DFT results

According to AM05, HfTiGe2C4 (space group P3m1) (remark: doubtful) has a mean electron mass of 0.48 m_e.
At the HISS+SOC level, FrK₃I₄ (space group Cmmm) shows a mean electron mass of 0.34 m_e.
According to HLE17, ordered ZnSe₀.₅S₀.₂₅Te₀.₂₅ (space group Pm) has a mean electron mass of 0.19 m_e.
At the DFT (r2SCAN) level, KCd2BO3BrCl (space group R3) shows a mean electron mass of 0.50 m_e.
At the DFT (r2SCAN) level, NaIn₃P₂S₂ (space group P4̄m2) shows a mean electron mass of 0.15 m_e.
At the DFT (r2SCAN) level, Ga₂AlPTe₃ (space group Cm) (remark: doubtful) shows a mean electron mass of 0.29 m_e.
According to HSE06+D3(BJ), Ba₂AsPS₆ (space group R3) has a mean electron mass of 0.31 m_e.
According to DFT (r2SCAN), Li₄AuI₂Cl (space group P2/m) has a mean electron mass of 0.29 m_e.
At the DFT-PBEsol level, K₂Na₂ZrSe₄ (space group C2/m) (remark: doubtful) shows a mean electron mass of 0.58 m_e.
According to DFT (r2SCAN), Sr₂HgI₄ (space group R3̄m) has a mean electron mass of 0.83 m_e.
At the SCAN+rVV10 level, MgPbSe₂ (space group Pmn2₁) shows a mean electron mass of 0.45 m_e.
According to DFT (r2SCAN), YBiO2S (space group P3m1) has a mean electron mass of 0.58 m_e.
According to DFT (r2SCAN), Cs2AuCl (space group R3m) has a mean electron mass of 0.45 m_e.
According to DFT-PBEsol, SrSnS₂ (space group R3̄m) has a mean electron mass of 0.26 m_e.
According to DFT (LDA), ordered Na₀.₂₅Li₁.₇₅O (space group Imm2) has a mean electron mass of 0.52 m_e.
According to DFT-PBEsol, ordered Mg₀.₅Cd₀.₅GeP₂ (space group I4̄) (remark: doubtful) has a mean electron mass of 0.17 m_e.
According to DFT (r2SCAN), Na2SrPbBr6 (space group R3) has a mean electron mass of 1.17 m_e.
According to r2SCAN+D3(BJ), As₄O₂SeS₃ (space group P1) has a mean electron mass of 0.34 m_e.
According to DFT (r2SCAN), NaLaSn2O6 (space group R3) (remark: doubtful) has a mean electron mass of 0.40 m_e.
At the DFT (LDA) level, AsVO₄ (space group I4₁/amd) shows a mean electron mass of 0.79 m_e.
At the MS0 level, Na2ScSbS4 (space group P2/m) (remark: doubtful) shows a mean electron mass of 0.43 m_e.
At the rev-vdW-DF2 level, CsKAuSb (space group P2₁/m) shows a mean electron mass of 0.37 m_e.
According to optB88-vdW, Lu2S2Te (space group Immm) has a mean electron mass of 0.33 m_e.
According to HSE06+D3(BJ), RbTaOI₂Br₂ (space group C2) has a mean electron mass of 1.01 m_e.